Task: estimate the HSE06 on r²SCAN geometries result for a Ga atom (neighbours O at 1.86, 1.87, 1.92, 1.92 and 2.23 Å; nearest metal Ga at 2.99 Å; 4.56 Å from the defect) at an O vacancy (charge +1; the missing O was bonded to 3 Ga; nearest metals Ga at 1.9 Å, Ga at 2.2 Å, Ga at 2.3 Å, Ga at 3.3 Å and Ga at 3.4 Å) in a-Ga2O3 (remark: a learned potential made the glass; this form is never the stable one in HSE06).
Answer: s-orbital spin population in the atom's PAW sphere 0.001 electrons, p-projected spin density integrated over the atomic PAW sphere 0.000 electrons and d contribution to the atomic spin moment inside the PAW sphere 0.000 electrons

Task: estimate the LAK on r²SCAN geometries result for a Zn atom (neighbours O at 1.91, 1.94 and 2.08 Å; nearest metal Zn at 3.00 Å; 1.86 Å from the defect) at an O vacancy (charge +1; the missing O was bonded to 1 In, 1 Ga and 2 Zn; nearest metals Zn at 1.8 Å, Zn at 1.9 Å, Ga at 2.3 Å, In at 2.5 Å and Zn at 2.8 Å) in amorphous oxide with a metal composition of In:Ga:Zn = 1:3:6 (remark: a learned potential made the glass; this form is never the stable one in HSE06).
Answer: s-orbital spin population in the atom's PAW sphere 0.054 electrons, p-projected spin density integrated over the atomic PAW sphere 0.051 electrons and d contribution to the atomic spin moment inside the PAW sphere 0.004 electrons

Q: What does DFT-r2SCAN give for a Zn atom (neighbours O at 1.95, 1.97, 1.98 and 2.03 Å; H at 1.67 Å; nearest metal In at 3.04 Å; 1.67 Å from the defect) at interstitial H (charge 0; as H on metal; nearest metals Zn at 1.7 Å, Zn at 2.3 Å, Ga at 2.9 Å, Ga at 3.2 Å and Ga at 3.3 Å) in amorphous In-Ga-Zn oxide (In:Ga:Zn = 3:2:1) (remark: a learned potential made the glass; the structure isn't a minimum in HSE06; this form is never the stable one in HSE06)?
A: The s-orbital spin population in the atom's PAW sphere is -0.005 electrons, the p-projected spin density integrated over the atomic PAW sphere is 0.006 electrons and the d contribution to the atomic spin moment inside the PAW sphere is 0.118 electrons.

Q: What does DFT-r2SCAN give for a Ga atom (neighbours O at 1.84, 1.85, 1.87 and 1.88 Å; nearest metal In at 3.00 Å; 2.71 Å from the defect) at interstitial H (charge 0; as H on metal; nearest metals In at 2.2 Å, Ga at 2.7 Å, Ga at 2.9 Å, Zn at 3.0 Å and Zn at 3.0 Å) in amorphous oxide with a metal composition of In:Ga:Zn = 1:3:2 (remark: a learned potential made the glass; this form is never the stable one in HSE06)?
A: The s-orbital spin population in the atom's PAW sphere is -0.001 electrons, the p-projected spin density integrated over the atomic PAW sphere is -0.003 electrons and the d contribution to the atomic spin moment inside the PAW sphere is 0.000 electrons.

Task: estimate the LAK on r²SCAN geometries result for an O atom (neighbours Ga at 1.83 Å (which has 3 O), Ga at 1.89 Å (4 O), Zn at 2.13 Å (4 O); 3.15 Å from the defect) at an O vacancy holding one H (charge 0; as H on metal; the missing O was bonded to 3 Ga; nearest metals Ga at 1.7 Å, Ga at 1.9 Å, Ga at 2.2 Å, Zn at 3.1 Å and Ga at 3.1 Å) in amorphous GaZnO_x (Ga/Zn = 2/1) (remark: a learned potential made the glass; this form is never the stable one in HSE06).
Answer: s-orbital spin population in the atom's PAW sphere 0.004 electrons and p-projected spin density integrated over the atomic PAW sphere 0.047 electrons

Task: estimate the LAK on r²SCAN geometries result for an O atom (neighbours Ga at 1.84 Å (which has 3 O), Zn at 1.87 Å (4 O), Ga at 1.94 Å (5 O); 2.63 Å from the defect) at an O vacancy (charge +1; the missing O was bonded to 2 Ga and 1 Zn; nearest metals Ga at 1.6 Å, Zn at 2.0 Å, Ga at 2.5 Å, Ga at 2.8 Å and Ga at 3.2 Å) in amorphous GaZnO_x (Ga/Zn = 5/1) (remark: a learned potential made the glass; this form is never the stable one in HSE06).
Answer: s-orbital spin population in the atom's PAW sphere 0.008 electrons and p-projected spin density integrated over the atomic PAW sphere 0.049 electrons

Q: What does HSE06 on r²SCAN geometries give for an O atom (neighbours Zn at 1.93 Å (which has 3 O), Zn at 2.00 Å (4 O), Zn at 2.01 Å (4 O), Zn at 2.01 Å (4 O); 2.21 Å from the defect) at an O vacancy (charge +1; the missing O was bonded to 1 In and 3 Zn; nearest metals In at 1.6 Å, Zn at 2.0 Å, Zn at 2.2 Å, Zn at 2.6 Å and Zn at 3.0 Å) in amorphous oxide with a metal composition of In:Ga:Zn = 5:1:6 (remark: a learned potential made the glass; this form is never the stable one in HSE06)?
A: The s-orbital spin population in the atom's PAW sphere is 0.007 electrons and the p-projected spin density integrated over the atomic PAW sphere is 0.052 electrons.

Q: What does LAK on r²SCAN geometries give for an O atom (neighbours Ga at 1.85 Å (which has 4 O), Ga at 2.16 Å (5 O), In at 2.18 Å (4 O), Ga at 2.33 Å (6 O); 2.43 Å from the defect) at an O vacancy holding one H (charge 0; as H on metal; the missing O was bonded to 3 Ga; nearest metals Ga at 1.8 Å, Ga at 2.1 Å, Ga at 2.3 Å, Ga at 3.2 Å and Ga at 3.3 Å) in amorphous InGaO_x (In/Ga = 1/5) (remark: a learned potential made the glass; it may ionize in a larger cell; this form is never the stable one in HSE06)?
A: The s-orbital spin population in the atom's PAW sphere is 0.008 electrons and the p-projected spin density integrated over the atomic PAW sphere is 0.074 electrons.

Task: estimate the DFT-r2SCAN result for an In atom (neighbours O at 2.08, 2.12, 2.13, 2.15 and 2.25 Å; nearest metal Zn at 2.95 Å; 6.61 Å from the defect) at an O vacancy holding one H (charge 0; as H on metal; the missing O was bonded to 1 In, 1 Ga and 1 Zn; nearest metals Zn at 1.8 Å, In at 2.4 Å, Ga at 2.8 Å, In at 3.2 Å and Zn at 3.4 Å) in amorphous InGaZnO4 of low density (5.53 g/cm³) (remark: a learned potential made the glass; it may ionize in a larger cell; this form is never the stable one in HSE06).
Answer: s-orbital spin population in the atom's PAW sphere 0.002 electrons, p-projected spin density integrated over the atomic PAW sphere 0.000 electrons and d contribution to the atomic spin moment inside the PAW sphere 0.000 electrons

Q: What does LAK on r²SCAN geometries give for a Ga atom (neighbours O at 1.85, 1.89 and 1.89 Å; nearest metal Ga at 2.96 Å; 1.71 Å from the defect) with the most spin in its sphere at an O vacancy (charge +1; the missing O was bonded to 1 In and 2 Ga; nearest metals Ga at 1.7 Å, In at 2.2 Å, Ga at 2.7 Å, In at 3.4 Å and Ga at 3.4 Å) in amorphous In-Ga-Zn oxide (In:Ga:Zn = 1:4:1) (remark: a learned potential made the glass; this form is never the stable one in HSE06)?
A: The s-orbital spin population in the atom's PAW sphere is 0.124 electrons, the p-projected spin density integrated over the atomic PAW sphere is 0.090 electrons and the d contribution to the atomic spin moment inside the PAW sphere is 0.008 electrons.

Q: What does HSE06 on r²SCAN geometries give for an In atom (neighbours O at 2.05, 2.09, 2.13, 2.18 and 2.20 Å; nearest metal In at 3.35 Å; 4.28 Å from the defect) at an O vacancy (charge +1; the missing O was bonded to 3 Ga; nearest metals Ga at 2.0 Å, Ga at 2.0 Å, Ga at 2.4 Å, In at 3.4 Å and Ga at 3.7 Å) in amorphous InGaO_x (In/Ga = 1/1) (remark: a learned potential made the glass; it may ionize in a larger cell; this form is never the stable one in HSE06)?
A: The s-orbital spin population in the atom's PAW sphere is 0.002 electrons, the p-projected spin density integrated over the atomic PAW sphere is 0.000 electrons and the d contribution to the atomic spin moment inside the PAW sphere is 0.000 electrons.

Task: estimate the LAK on r²SCAN geometries result for an O atom (neighbours In at 2.04 Å (which has 4 O), In at 2.11 Å (6 O), In at 2.15 Å (5 O); 3.33 Å from the defect) at an O vacancy (charge +1; the missing O was bonded to 4 In; nearest metals In at 2.0 Å, In at 2.3 Å, In at 2.6 Å, In at 3.4 Å and In at 3.9 Å) in amorphous InGaO_x (In/Ga = 3/1) (remark: a learned potential made the glass; it may ionize in a larger cell; this form is never the stable one in HSE06).
Answer: s-orbital spin population in the atom's PAW sphere 0.004 electrons and p-projected spin density integrated over the atomic PAW sphere 0.052 electrons